Task: estimate the r²SCAN result for Cu3AsSe4 (P-43m).
Answer: plasma energy 2.9 eV, root mean square Fermi speed 0.46 ×10⁶ m/s, states of both spins at Fermi level 0.31 per eV per atom, electron phonon coupling lambda 0.32, transport electron phonon coupling 0.35 and phonon energy below which half of the transport coupling lies 9.9 meV

Q: What does r²SCAN give for La2Cu2GeSi (P-6m2)?
A: The plasma energy is 2.1 eV, the root mean square Fermi speed is 0.39 ×10⁶ m/s, the coupling weighted logarithmic mean phonon energy is 13 meV, the coupling weighted root mean square phonon energy is 16 meV, the lambda times mean square phonon energy is 57 meV² and the phonon energy below which half of lambda lies is 13 meV.

Task: estimate the r²SCAN result for YCu8In3 (R3m).
Answer: plasma energy 3.7 eV, root mean square Fermi speed 0.66 ×10⁶ m/s, states of both spins at Fermi level 0.18 per eV per atom, electron phonon coupling lambda 0.17, transport electron phonon coupling 0.17 and phonon energy below which half of the transport coupling lies 12 meV

Q: What does r²SCAN give for Y3Ir2AuIn3 (P-62m)?
A: The plasma energy (a) is 3.2 eV and the plasma energy (c) is 5.3 eV.

Task: estimate the r²SCAN result for NiPd2Zn3 (P4/mmm).
Answer: plasma energy 6.5 eV, root mean square Fermi speed 0.75 ×10⁶ m/s, states of both spins at Fermi level 0.37 per eV per atom, electron phonon coupling lambda 0.21, transport electron phonon coupling 0.23 and phonon energy below which half of the transport coupling lies 14 meV

Q: What does r²SCAN give for Nb2SnC MAX phase?
A: The plasma energy is 5.5 eV, the root mean square Fermi speed is 0.68 ×10⁶ m/s, the states of both spins at Fermi level is 0.40 per eV per atom, the electron phonon coupling lambda is 0.47, the transport electron phonon coupling is 0.50 and the phonon energy below which half of the transport coupling lies is 21 meV.

Q: What does PBEsol with spin–orbit coupling give for Sc2HfAl9 (P4/mmm)?
A: The plasma energy is 5.4 eV, the root mean square Fermi speed is 0.73 ×10⁶ m/s, the states of both spins at Fermi level is 0.34 per eV per atom, the electron phonon coupling lambda is 0.26, the transport electron phonon coupling is 0.27 and the phonon energy below which half of the transport coupling lies is 30 meV.

Task: estimate the r²SCAN result for CrB-type SrGe (Cmcm).
Answer: plasma energy 2.6 eV, root mean square Fermi speed 0.54 ×10⁶ m/s, coupling weighted logarithmic mean phonon energy 13 meV, coupling weighted root mean square phonon energy 15 meV, lambda times mean square phonon energy 48 meV² and phonon energy below which half of lambda lies 14 meV

Q: What does r²SCAN give for ScNiC2 (P4/nmm)?
A: The plasma energy (a) is 3.9 eV and the plasma energy (c) is 3.9 eV.

Task: estimate the r²SCAN result for La2Rh2Ga (Cmce).
Answer: plasma energy 3.2 eV, root mean square Fermi speed 0.32 ×10⁶ m/s, coupling weighted logarithmic mean phonon energy 6.6 meV, coupling weighted root mean square phonon energy 9.0 meV, lambda times mean square phonon energy 120 meV² and phonon energy below which half of lambda lies 7.0 meV

Q: What does r²SCAN give for BaGe (Cmcm)?
A: The plasma energy (a) is 1.8 eV, the plasma energy (b) is 0.79 eV and the plasma energy (c) is 2.5 eV.

Q: What does r²SCAN give for Lu3BC3 (Cmcm)?
A: The plasma energy (a) is 2.1 eV, the plasma energy (b) is 2.0 eV and the plasma energy (c) is 2.1 eV.

Q: What does r²SCAN give for BaZn2Sn2 (P4/nmm)?
A: The plasma energy is 4.7 eV, the root mean square Fermi speed is 0.96 ×10⁶ m/s, the states of both spins at Fermi level is 0.23 per eV per atom, the electron phonon coupling lambda is 0.37, the transport electron phonon coupling is 0.39 and the phonon energy below which half of the transport coupling lies is 8.6 meV.

Task: estimate the r²SCAN result for BaAg (Pnma).
Answer: plasma energy 2.6 eV, root mean square Fermi speed 0.37 ×10⁶ m/s, coupling weighted logarithmic mean phonon energy 6.8 meV, coupling weighted root mean square phonon energy 7.7 meV, lambda times mean square phonon energy 17 meV² and phonon energy below which half of lambda lies 7.0 meV

Task: estimate the r²SCAN result for Sc2AsTe (P6_3/mmc).
Answer: plasma energy 3.3 eV, root mean square Fermi speed 0.42 ×10⁶ m/s, coupling weighted logarithmic mean phonon energy 21 meV, coupling weighted root mean square phonon energy 23 meV, lambda times mean square phonon energy 110 meV² and phonon energy below which half of lambda lies 24 meV

Task: estimate the r²SCAN result for anti-CdI2-type Ta2C.
Answer: plasma energy 3.8 eV, root mean square Fermi speed 0.61 ×10⁶ m/s, states of both spins at Fermi level 0.21 per eV per atom, electron phonon coupling lambda 0.19, transport electron phonon coupling 0.20 and phonon energy below which half of the transport coupling lies 19 meV